First-principles data

| Crystal | System | Method | Remark | Result |
|---|---|---|---|---|
| thermal ALD of NiSi on Ni/Si-terminated NiSi(111) from Ni(iPr-amd)2, then SiH4, then H2 | doses: 10 Pa for 2 s then 100 Pa for 10 s then 100 Pa for 10 s, with 5 s purges, iPr-amd: N,N'-diisopropylacetamidinate | a mean-field microkinetic model on rev-vdW-DF2 (worse than guessing on published processes) | this model missed its lab check; growth from the precursor alone may be false; the precursor already loosens a ligand as it lands; the model has no sink for the precursor's carbon, so any that stays limits growth; self-limited growth, off the film's composition | net Ni growth per cycle at 400 °C 1.5 atoms/nm²; net Si growth per cycle at 400 °C 3.0 atoms/nm² |
| thermal ALD of Ni2Si on Ni-terminated δ-Ni2Si(100) (axes b < a < c) from Ni(PF3)4, then Si2H6 | doses: 10 Pa for 2 s then 100 Pa for 10 s, with 5 s purges | a mean-field microkinetic model on r²SCAN+rVV10//rev-vdW-DF2 (worse than guessing on published processes) | this model missed its lab check; growth from the precursor alone may be false; saturation is unsure, as dense layers rebuild the surface; unlimited, CVD-like growth from an endless supply of gas, off the film's composition | net Ni growth per cycle at 400 °C 0.53 atoms/nm²; net Si growth per cycle at 400 °C 1.1 atoms/nm² |
| thermal ALD of NiSi2 on Si-terminated NiSi2(111) from NiCp2, then Si3H8 | doses: 10 Pa for 2 s then 100 Pa for 10 s, with 5 s purges | a mean-field microkinetic model on r²SCAN+rVV10//rev-vdW-DF2 (worse than guessing on published processes) | this model missed its lab check; growth from the precursor alone may be false; the model has no sink for the precursor's carbon, so any that stays limits growth; self-limited growth | net Ni growth per cycle at 200 °C 6.8 atoms/nm²; net Si growth per cycle at 200 °C 14 atoms/nm²; net Ni growth per cycle at 300 °C 3.4 atoms/nm²; net Si growth per cycle at 300 °C 6.8 atoms/nm²; net Ni growth per cycle at 400 °C 3.0 atoms/nm²; net Si growth per cycle at 400 °C 6.0 atoms/nm² |